Compound	Space group	Theory	Result
HfNiNa2O4	P2/m	r²SCAN+U	distance between the nearest hafnium and oxygen atoms 2.07 Å; distance between the nearest nickel and oxygen atoms 2.13 Å; distance between the nearest sodium and oxygen atoms 2.33 Å
Sc3Ag	Imma	r²SCAN	distance between the nearest scandium and silver atoms 2.65 Å